Ir<sub>4</sub>Si<sub>3</sub>As<sub>2</sub>Te<sub>3</sub> (011) surface (P1) by r2SCAN+rVV10 (remark: may be polar) => surface energy 1.40 J/m2